First-principles data

Task: estimate the r2SCAN+rVV10 result for the (21-30)-plane 180° domain wall of wz-AlN (array of kinks spaced 2.5 cells apart on an IDB*, wall moves as the kinks move, +5% equibiaxial strain in the (0001) plane) (remark: this method missed its lab check).
Answer: expansion across the wall 4 pm